When scandium yttrium nitride (Sc4YN5) (space group I4/mmm) is calculated with HSE06+D3(BJ)-ATM, the calculated bandgap is 0.94 eV.
When β-Si3N4 (space group P63/m) (at 5 GPa) is calculated with HSE06@PBE, the calculated bandgap is 5.87 eV. In experiments on Si3N4 (amorphous) at ambient pressure, the band gap is 5.0 eV (stoichiometric).
When indium gallium aluminum phosphide (InGaAl2P4) (space group Pm) ([001]–[100] shear strain: +4.5%) is calculated with PBE0@PBE, the calculated bandgap is 2.70 eV.
We ran DFT (PBE) on ordered CoGe0.25Si0.75 (space group R3) (uniaxial strain ∥ [11-20]: +2%) and found that its calculated bandgap is 0.00 eV.
When AlB5N6 (space group Cm) is calculated with DFT (PBEsol), the calculated bandgap is 4.46 eV.
When indium aluminum oxide (InAlO3) (space group R3) (lattice parameters set to ScAlO3 values) is calculated with DFT (PBEsol), the calculated bandgap is 2.66 eV.
When SnSiC2 (space group P3m1) is calculated with GW (G0W0 from PBEsol), the calculated bandgap is 1.64 eV.
We ran DFT (PBEsol) on an atomically thin sheet of platinum(IV) selenide (lattice parameters set to HfSe2 values) and found that its calculated bandgap is 1.39 eV.